## hexagonal GaN, complex of Mn replacing Ga and the Ga vacancy, charge +1, spin 2, about C1 symmetry, nucleus: Ga with 4 N at 1.93 to 1.95 Å, 5.17 Å from the atom with the most spin
r2SCAN on HSE06 geometries results
remark: a state with opposed spins is lower; the ground state is unsure
e²qQ/h for ⁶⁹Ga: 9.10 MHz
spin density integrated over the atom's Voronoi cell: -0.005 electrons